With DFT-PBEsol, we obtain for Ba2Sr2Pd [P4/mmm, No. 123] a resistivity ρ at 300 K of 37.3 μΩ cm.
Calculations on Li3YAs2 [P-3m1, No. 164] with RPA@r2SCAN yield a ΔHf of -1.14 eV per atom.